Within rev-vdW-DF2, ZnCl* → Zn* + Cl* on Ni(111) is found to have a breaking Zn-Cl bond distance at the TS of 2.51 angstrom, an abs(ν$_{imag}$) at the TS, rigid slab of 49 cm^-1, a net Bader charge on the adsorbate in the activated complex of -0.12 e and a zero-point vibrational energy correction to the forward reaction barrier of -0.01 eV.
the decomposition of surface-bound ZnCl$_2$ to surface-bound ZnCl and chlorine adatom on Rh(111) was studied in rev-vdW-DF2, where its breaking Zn-Cl bond distance at the TS equals 2.48 angstrom, its abs(ν$_{imag}$) at the TS, rigid slab equals 32 cm^-1, its net Bader charge on the adsorbate in the activated complex equals -0.28 e and its zero-point vibrational energy correction to the forward reaction barrier equals -0.01 eV.